First-principles data

Within r²SCAN, Y₂Cr₂C₃ [C2/m] is found to have a states at Fermi level of 0.33 per eV per atom and an unenhanced Sommerfeld coefficient of 5.39 mJ/(mol K²).